{"compound": "rhombohedral In3Ga3PAs5", "space_group": "R3", "system": "under uniaxial strain of +1% in the [0001] direction, other dimensions fixed", "method": "vdW-DF2", "energy relative to the unstrained cell [meV/atom]": 0.775, "uniaxial stress, positive in tension [GPa]": 0.918}
{"compound": "ZnGaAsS", "space_group": "R3m", "system": "-1.6% biaxial strain in the (0001) plane", "method": "r2SCAN+D3(BJ)-ATM", "energy relative to the unstrained cell [meV/atom]": 5.898, "mean in-plane stress, positive in tension [GPa]": -2.884}
{"compound": "RuRh8", "space_group": "I4/mmm", "system": "+2% biaxial strain in the (001) plane", "method": "GFN1-xTB (tight binding)", "energy relative to the unstrained cell [meV/atom]": 10.93, "mean in-plane stress, positive in tension [GPa]": 5.438}
{"compound": "antiperovskite Ca3SnO", "system": "uniaxial strain ∥ [111]: +1.5%", "method": "DFT (PBEsol)", "energy relative to the unstrained cell [meV/atom]": 1.780, "uniaxial stress, positive in tension [GPa]": 1.825}
{"compound": "cubic Ti3Sn", "space_group": "Pm-3m", "system": "under biaxial strain of -0.8% in the (001) plane", "method": "r2SCAN+SOC", "energy relative to the unstrained cell [meV/atom]": 0.731, "mean in-plane stress, positive in tension [GPa]": -0.730}
{"compound": "monoclinic TaNb2Ni2Al7", "space_group": "Cm", "system": "under biaxial strain of -1% in the (100) plane", "method": "MACE-MPA-0 (machine-learned potential)", "energy relative to the unstrained cell [meV/atom]": 3.078, "mean in-plane stress, positive in tension [GPa]": -3.335}
{"compound": "cubic Sc4C3", "space_group": "I-43d", "system": "under biaxial strain of -2.4% in the (110) plane", "method": "r2SCAN meta-GGA", "energy relative to the unstrained cell [meV/atom]": 12.24, "mean in-plane stress, positive in tension [GPa]": -6.192}
{"compound": "tetragonal Y6Ru4ZnCd", "space_group": "P4/mmm", "system": "under uniaxial strain of -2.25% in the [001] direction, other dimensions fixed", "method": "r2SCAN meta-GGA", "remark": "doubtful", "energy relative to the unstrained cell [meV/atom]": 3.879}
{"compound": "hexagonal LiAgC2", "space_group": "P-6m2", "system": "under biaxial strain of -1.5% in the (0001) plane", "method": "MACE-MPA-0 (machine-learned potential)", "energy relative to the unstrained cell [meV/atom]": 2.964, "mean in-plane stress, positive in tension [GPa]": -1.757}
{"compound": "hexagonal NaSrSb", "space_group": "P63/mmc", "system": "under uniaxial strain of +1% in the [1-100] direction, other dimensions fixed", "method": "rSCAN", "energy relative to the unstrained cell [meV/atom]": 0.338, "uniaxial stress, positive in tension [GPa]": 0.384}
{"compound": "zircon-type ScVO4", "space_group": "I41/amd", "system": "-1.2% uniaxial strain along [001]", "method": "vdW-DF3-opt2", "energy relative to the unstrained cell [meV/atom]": 1.356, "uniaxial stress, positive in tension [GPa]": -3.013}
{"compound": "trigonal NaBaLaBr6", "space_group": "P3", "system": "under biaxial strain of -0.5% in the (0001) plane", "method": "DFT (PBEsol)", "energy relative to the unstrained cell [meV/atom]": 0.195, "mean in-plane stress, positive in tension [GPa]": -0.195}
{"compound": "monoclinic In5AlGa2PAs7", "space_group": "Pm", "system": "under biaxial strain of -4.5% in the (100) plane", "method": "r2SCAN meta-GGA", "energy relative to the unstrained cell [meV/atom]": 44.41, "mean in-plane stress, positive in tension [GPa]": -6.167}
{"compound": "beta-CeZnPO", "system": "under biaxial strain of -0.75% in the (10-10) plane", "method": "MACE-MPA-0 (machine-learned potential)", "energy relative to the unstrained cell [meV/atom]": 1.083, "mean in-plane stress, positive in tension [GPa]": -1.310}
{"compound": "orthorhombic Th4N2Bi2SO", "space_group": "C222", "system": "under biaxial strain of +1% in the (100) plane", "method": "r2SCAN meta-GGA", "energy relative to the unstrained cell [meV/atom]": 2.187, "mean in-plane stress, positive in tension [GPa]": 1.592}
{"compound": "monoclinic Mg4La4N4SO3", "space_group": "Cm", "system": "under biaxial strain of +3% in the (001) plane", "method": "DFT (PBEsol)", "energy relative to the unstrained cell [meV/atom]": 8.023, "mean in-plane stress, positive in tension [GPa]": 2.545}
{"compound": "ScSiSe3", "space_group": "R-3", "system": "+4.5% biaxial strain in the (0001) plane, other dimensions held", "method": "r2SCAN+D3(BJ)", "energy relative to the unstrained cell [meV/atom]": 37.27, "mean in-plane stress, positive in tension [GPa]": 5.141}
{"compound": "monoclinic ReAu3Cu", "space_group": "C2/c", "system": "under biaxial strain of -1% in the (100) plane", "method": "MACE-MPA-0 (machine-learned potential)", "energy relative to the unstrained cell [meV/atom]": 2.628, "mean in-plane stress, positive in tension [GPa]": -2.676}
{"compound": "orthorhombic VCoSi", "space_group": "Pnma", "system": "[100], [010] shear strain component = +1.8%", "method": "SevenNet-l3i5 (machine-learned potential)", "energy relative to the unstrained cell [meV/atom]": 1.251, "shear stress [GPa]": 1.843}
{"compound": "orthorhombic In3Ga2P2As3", "space_group": "Imm2", "system": "under biaxial strain of -2.4% in the (010) plane", "method": "r2SCAN meta-GGA", "energy relative to the unstrained cell [meV/atom]": 12.96, "mean in-plane stress, positive in tension [GPa]": -3.460}
{"compound": "tetragonal Zr5Cu3", "space_group": "P4/mmm", "system": "under biaxial strain of +1% in the (001) plane", "method": "EAM (force field)", "energy relative to the unstrained cell [meV/atom]": 1.575, "mean in-plane stress, positive in tension [GPa]": 1.296}
{"compound": "orthorhombic CSi5", "space_group": "C222", "system": "+4.5% (010) biaxial strain, out-of-plane dimension fixed", "method": "Tersoff (force field)", "energy relative to the unstrained cell [meV/atom]": 53.90, "mean in-plane stress, positive in tension [GPa]": 10.92}
{"compound": "tetragonal TiPdAu", "space_group": "I4mm", "system": "uniaxial strain ∥ [110]: -3%", "method": "SevenNet-l3i5 (machine-learned potential)", "energy relative to the unstrained cell [meV/atom]": 7.408, "uniaxial stress, positive in tension [GPa]": -4.927}
{"compound": "fct CoPt", "system": "[100], [001] shear strain component = +3.38%", "method": "SevenNet-0 (machine-learned potential)", "energy relative to the unstrained cell [meV/atom]": 4.622, "shear stress [GPa]": 3.221}